Simulation summary

Zr2CoNiBi2 (space group P-4m2); LDA; mean density of states in a window of roughly ±0.4 eV centred on EF: 0.491 states/eV per atom